LAK on r²SCAN geometries gives a Ga atom (bonded to 4 O; to 5 O without the defect; 2.42 Å from the defect) at an O vacancy (charge 0; the missing O was bonded to 2 In and 2 Ga; nearest metals Ga at 1.8 Å, In at 1.9 Å, Ga at 2.4 Å, In at 2.6 Å and Ga at 3.4 Å) in underdense amorphous InGaZnO<sub>4</sub> of density 5.53 g/cm³ (remark: such values missed their lab check; a learned potential made the glass) a quadrupole coupling C_Q of ⁷¹Ga of -20.4 MHz.
HSE06 on r²SCAN geometries predicts that a Ga atom (bonded to 4 O; 2.46 Å from the defect) at interstitial H (charge -1; as a hydroxyl; nearest metals Ga at 2.5 Å, Ga at 2.5 Å, Ga at 2.6 Å, Ga at 2.6 Å and Ga at 2.9 Å) in amorphous In-Ga mixed oxide with a molar In-to-Ga ratio of 1:5 (remark: such values missed their lab check; a learned potential made the glass; metals trap two of the electrons, and in HSE06 such forms are almost never as stable as charge +1; includes a lasting rearrangement of the glass) has a quadrupole coupling C_Q of ⁷¹Ga of 31.1 MHz.
r2SCAN meta-GGA predicts that a Ga atom (bonded to 4 O; 3.72 Å from the defect) at an O vacancy holding one H (charge -1; as H on metal; the missing O was bonded to 1 In, 2 Ga and 1 Zn; nearest metals Ga at 1.7 Å, Zn at 2.1 Å, In at 2.3 Å, Ga at 2.6 Å and Ga at 3.4 Å) in amorphous indium gallium zinc oxide with an atomic ratio of In:Ga:Zn = 1:4:1 (remark: such values missed their lab check; a learned potential made the glass; metals trap two of the electrons, and in HSE06 such forms are almost never as stable as charge +1; includes a lasting rearrangement of the glass) has a quadrupole coupling C_Q of ⁷¹Ga of -18.6 MHz and a field-gradient asymmetry η of 0.69.
HSE06 on r²SCAN geometries predicts that a Ga atom (bonded to 5 O; 3.75 Å from the defect) at an O vacancy with one H 2.5 Å away (charge -1; as H on metal; the missing O was bonded to 1 Ga and 2 Zn; the metals nearest to the vacant site are Ga at 1.6 Å, Zn at 1.7 Å, Zn at 2.2 Å, Ga at 2.9 Å and Ga at 3.3 Å) in amorphous Ga-Zn mixed oxide with a molar Ga-to-Zn ratio of 1:1 (remark: such values missed their lab check; a learned potential made the glass; metals trap two of the electrons) has a quadrupole coupling C_Q of ⁷¹Ga of -20.7 MHz.
LAK on r²SCAN geometries gives a Ga atom (bonded to 4 O and 1 H; to 4 O without the defect; 2.04 Å from the defect) at interstitial H (charge -1; as H on metal; nearest metals Ga at 1.6 Å, Ga at 2.0 Å, Ga at 2.5 Å, Ga at 3.1 Å and Zn at 3.4 Å) in amorphous Ga-Zn mixed oxide with a molar Ga-to-Zn ratio of 2:1 (remark: such values missed their lab check; a learned potential made the glass; usually not the lowest form at this charge) a quadrupole coupling C_Q of ⁷¹Ga of -16.4 MHz.
HSE06 on r²SCAN geometries gives a Ga atom (bonded to 4 O at 1.81 to 1.87 Å) in amorphous Ga-Zn oxide (Ga:Zn = 5:1) (defect-free, quenched sample 4) (remark: such values missed their lab check; a learned potential made the glass) a quadrupole coupling C_Q of ⁷¹Ga of 13.7 MHz.
HSE06 on r²SCAN geometries gives a Ga atom (bonded to 4 O; 3.24 Å from the defect) at an O vacancy holding one H (charge -1; as H on metal; the missing O was bonded to 3 Ga; nearest metals Ga at 1.6 Å, Ga at 1.9 Å, Ga at 2.1 Å, Ga at 3.2 Å and Ga at 3.4 Å) in amorphous Ga2O3 (remark: such values missed their lab check; a learned potential made the glass; metals trap two of the electrons) a quadrupole coupling C_Q of ⁷¹Ga of -17.1 MHz.
HSE06 on r²SCAN geometries gives a Ga atom (neighbours O at 1.81, 1.87 and 1.89 Å; H at 1.61 Å; nearest metal Zn at 3.01 Å; 1.61 Å from the defect) at an O vacancy holding one H (charge +1; as H on metal; the missing O was bonded to 2 In, 1 Ga and 1 Zn; nearest metals Ga at 2.1 Å, In at 2.2 Å, Zn at 2.3 Å, In at 2.9 Å and Ga at 3.5 Å) in amorphous indium gallium zinc oxide with an atomic ratio of In:Ga:Zn = 2:3:1 (remark: such values missed their lab check; a learned potential made the glass) a quadrupole coupling C_Q of ⁷¹Ga of 22.3 MHz and a field-gradient asymmetry η of 0.61.
r2SCAN meta-GGA predicts that a Ga atom (with a share of the trapped electrons; neighbours O at 1.89, 1.97 and 2.02 Å; H at 2.05 Å; nearest metal Ga at 2.40 Å; 1.69 Å from the defect) at an O vacancy holding one H (charge -1; as H on metal; the missing O was bonded to 1 In and 2 Ga; nearest metals Ga at 1.7 Å, Ga at 2.1 Å, Ga at 2.5 Å, In at 3.2 Å and In at 3.4 Å) in amorphous indium gallium zinc oxide with an atomic ratio of In:Ga:Zn = 1:2:1 (remark: such values missed their lab check; a learned potential made the glass; metals trap two of the electrons, and in HSE06 such forms are almost never as stable as charge +1; includes a lasting rearrangement of the glass) has a quadrupole coupling C_Q of ⁷¹Ga of -32.8 MHz and a field-gradient asymmetry η of 0.26.
HSE06 on r²SCAN geometries predicts that a Ga atom (with a share of the trapped electrons; neighbours O at 1.88, 1.90 and 1.94 Å; H at 1.96 Å; nearest metal In at 2.74 Å; 1.61 Å from the defect) at an O vacancy holding one H (charge -1; as H on metal; the missing O was bonded to 2 In and 2 Ga; nearest metals Ga at 1.6 Å, In at 2.1 Å, Ga at 2.2 Å, In at 2.8 Å and Zn at 3.4 Å) in amorphous indium gallium zinc oxide with an atomic ratio of In:Ga:Zn = 3:2:1 (remark: such values missed their lab check; a learned potential made the glass; it may ionize in a larger cell; metals trap two of the electrons, and in HSE06 such forms are almost never as stable as charge +1; the sign means little, as η is near 1) has a quadrupole coupling C_Q of ⁷¹Ga of -21.7 MHz and a field-gradient asymmetry η of 0.92.
LAK on r²SCAN geometries gives a Ga atom (bonded to 4 O; 3.43 Å from the defect) at an O vacancy holding one H (charge +1; as H on metal; the missing O was bonded to 2 In and 2 Ga; nearest metals Ga at 1.9 Å, In at 2.3 Å, Ga at 2.4 Å, In at 2.5 Å and Ga at 3.4 Å) in amorphous In-Ga mixed oxide with a molar In-to-Ga ratio of 3:1 (remark: such values missed their lab check; a learned potential made the glass; the structure isn't a minimum in HSE06; includes a lasting rearrangement of the glass) a quadrupole coupling C_Q of ⁷¹Ga of 14.0 MHz.
HSE06 on r²SCAN geometries gives a Ga atom (bonded to 4 O; 3.66 Å from the defect) at an O vacancy holding one H (charge +1; as H on metal; the missing O was bonded to 1 In and 2 Zn; nearest metals Zn at 1.9 Å, Zn at 2.0 Å, In at 2.1 Å, In at 3.3 Å and Ga at 3.4 Å) in amorphous In-Ga-Zn oxide (In:Ga:Zn = 3:1:2) (remark: such values missed their lab check; a learned potential made the glass) a quadrupole coupling C_Q of ⁷¹Ga of -10.7 MHz.